DFT results

[r²SCAN] LaAgP4O12 (space group No. 14): B0 = 50 GPa
[r²SCAN] BaTb2PdO5 (space group No. 127): B0 = 148 GPa
[r²SCAN] Ag3Al4 (space group No. 166): B0 = 100 GPa
[r²SCAN] ScMgAu4Zn2 (space group No. 166): B0 = 115 GPa